Calculated properties

HSE06-D3(BJ)//r2SCAN+rVV10 gives the reaction MoCl5 → MoCl4* + Cl* at a full inhibitor layer of acetylacetone (enol) (bound by Hacac + OH* → C5H7O2* + H2O; 3.3 per nm²), less one molecule per cell, on a-HfO₂ (6.7 OH/nm²) (A = 1.19 nm² per cell) (remark: not checked against measurements; one patch of a glass that a learned potential made; the inhibitors move aside, over an unknown barrier; the top may be a constrained point on the way into the layer) an ETS − E(separated reactants) of -0.59 eV and a ΔETS, inhibited minus uninhibited surface, each at its best site of 2.30 eV.